Calculated properties

compound, space group, system, functional, remark, result
CaTa₂O(P₄O₁₃)(P₂O₇), "C2/m, no. 12", "Ca-on-Ta antisite defect (CaTa), 4g (0, 0.24, 0), in the defect's most favourable growth limit", r2SCAN with HSE06 band edges, further charges may be stable, E_form (EF at midgap) 4.70 eV
Sr₂B₂O₅, "P2₁/c, no. 14", "(1 0 0) surface plane, terminated by O over Sr and O, from the bulk band edges", DFT-r2SCAN, -, ionization energy 4.9 eV
wurtzite ZnO, P63mc, Si on Zn's site next to a vacancy of Zn, DFT-HSE06, shallow levels aren't counted, highest thermodynamically stable charge state 2 e; lowest stable charge state q_min 0 e
CaCo₂GeSi, "I4mm, no. 107", "(1 0 3) surface plane, terminated by Co over Si and, on the other side, terminated by Co over Ge", DFT-r2SCAN, -, avg. surface energy γs 1.47 J/m^2; average tensile surface stress (τ11 + τ22)/2 -0.3 N/m
GaAl₂Te₃, "C2/m, no. 12", -, r2SCAN+rVV10, -, calculated monolayer bandgap Eg 1.89 eV; calculated monolayer band gap with spin-orbit coupling 1.82 eV
MgAg₂In, "Fm3̄m, no. 225", single lanthanum impurity atom, DFT-r2SCAN, it replaces Mg; with a chemical potential of -0.46 eV for the replaced atom, solution energy referenced to the solute's elemental chemical potential -0.21 eV
CaLaCo₂Ge₄, "Amm2, no. 38", "(0 0 1) surface plane, terminated by Ge over Ca", DFT-r2SCAN, -, workfunction 4.5 eV
Nb₉O₂₁(PO₄), "I4̄, no. 82", "(1 0 0) surface plane, terminated by half a plane of O over NbO₂", DFT-r2SCAN, -, tensile surface stress τ averaged over in-plane directions 1.2 N/m
BaTe₃, "P4̄2₁m, no. 113", "I atom occupying a Te lattice site (ITe), Wyckoff 4e, x = 0.2, y = 0.7, z = 0.5", r2SCAN+rVV10 with HSE06 band edges, further charges may be stable, (0/+) CTL above the VBM 1.04 eV; (0/+) CTL below the CBM 0.45 eV
ordered CdSe₀.₅S₀.₅, "P3m1, no. 156", S self-interstitial (Sᵢ), r2SCAN+rVV10 with HSE06 band edges, -, "zero-phonon energy for electron capture at a centre of charge +1 1.47 eV; Franck–Condon shift for electron capture at charge +1 0.35 eV; mean phonon energy Eph for capture of an electron by the +1 charge state 32 meV; S (Huang–Rhys, lower bound) for e⁻ capture at q = +1 11.1; classical NMP barrier (e⁻ capture, initial charge state +1) 0.88 eV; emission peak energy for radiative electron capture in charge state +1 1.11 eV"
orthorhombic Bi₂Se₃, "Pnma, no. 62", "Sn atom occupying a Bi lattice site (SnBi), Wyck. 4c, x/a = 0.01, y/b = 0.25, z/c = 0.17", DFT-HSE06, further charges may be stable, (-/+) CTL above the VBM 0.60 eV; (-/+) CTL below the CBM 0.93 eV
MgₓZn₁₋ₓSe (x = 0.104), "P6₃mc, no. 186", random mixed crystal, DFT-HSE06, -, bandgap calculated with spin–orbit coupling (SOC) 2.49 eV; calculated band gap bowing parameter 0.31 eV